When La5Si5I3 (C2/m) (-2% biaxial strain in the (001) plane) is calculated with PBEsol, the average DOS within approximately ±0.4 eV of the Fermi level is 0.376 states/eV per atom, the strain energy is 5.656 meV per atom and the mean in-plane normal stress in the tension-positive convention is -1.641 GPa.